Ca2AgCuP2 in P-6m2 by LDA => density of states N(E) averaged over approximately E_F ± 0.2 eV 0.137 states/eV per atom
PtRhWV in Pmmm, shear strain of +1.5% between the [100] and [001] directions by PBEsol => density of states N(E) averaged over approximately E_F ± 0.2 eV 0.543 states/eV per atom, average electron speed at the Fermi level 5.834 10⁵ m/s, strain energy per atom 1.885 meV/atom, shear stress component 2.873 GPa
Zn5MgS2Se4 in Cm by r2SCAN => harmonic average of the effective mass of holes over crystal directions 0.407 m0
Pb4S2SeTe in I-42m by r2SCAN => density 5.766 g cm⁻³, mean NN distance 2.908 Å, lattice parameter along the a axis 6.885 Å, c lattice constant 13.36 Å, ⟨d_NN⟩ (Pb site, 4-fold coordination) 2.957 Å